{"compound": "C15 SmRu2", "method": "r2SCAN", "universal anisotropy factor AU": 1.8}